Computed values

harmonic transition-state theory on optB88-vdW//rev-vdW-DF2 predicts that the reaction TiCpCl3* → Ti(cyclo[CCHCHCHCH])Cl3* + H* on Si-terminated C54-TiSi2(111) precovered with 8.8 Cl per nm² (in-plane cell area 1.36 nm²) (remark: the same calculation in rev-vdW-DF2 missed its lab check on clean surfaces' barriers; the surface itself rearranges; the layer rearranges into a lower form than its reference; the barrier may be too high, as the path starts above the reactants' lowest state; counts from the reactant's rearranged layer; the top may be too high, as its layer is in a higher form than the reactant's; the search may have missed a lower arrangement of the layer; may include a further rebuilding of the surface; may be too fast, as any rise to the separated fragments isn't counted) has a 200 °C forward rate constant, log10(k/s⁻¹) of -13.7, a 300 °C forward rate constant, log10(k/s⁻¹) of -9.1 and a 400 °C forward rate constant, log10(k/s⁻¹) of -5.9.
harmonic transition-state theory on RPBE//rev-vdW-DF2 gives Al–O bond cleavage in adsorbed AlO on W(110), leaving Al* and O* a 200 °C forward rate constant, log10(k/s⁻¹) of 12.0, a 300 °C forward rate constant, log10(k/s⁻¹) of 12.1, a 400 °C forward rate constant, log10(k/s⁻¹) of 12.2 and a log10 of the reverse rate coefficient in s⁻¹ per surface site at 300 °C, for unit coverages of the reacting species of 8.2.